Simulation summary

Within r2SCAN meta-GGA, CaMg<sub>5</sub>As<sub>4</sub> (P-3m1) is found to have a distance to the next valence band of 0.23 eV.

I$_6$LiNpTl (P$\bar{3}$1c) was studied in r²SCAN+U, where its mean Bader basin volume (Li) equals 4.4 Å³, its mean Bader basin volume (Tl) equals 34.6 Å³, its mean Bader basin volume (Np) equals 21.5 Å³ and its mean Bader basin volume (I) equals 53.7 Å³.